DFT results

formula & symmetry & case & functional & result \\
\hline
Lu3Al & Pm-3m & - & HSE06 & density of electronic states g(E) within roughly 0.2 eV on either side of the Fermi level 0.618 states/eV per atom; Fermi velocity averaged over the Fermi surface 5.406 10⁵ m/s \\
TiWPtAl3 & Amm2 & -3% uniaxial strain along [010] & r2SCAN & density of electronic states g(E) within roughly 0.2 eV on either side of the Fermi level 0.277 states/eV per atom; energy relative to the unstrained structure 6.224 meV/atom; σ (uniaxial, tension positive) -4.426 GPa \\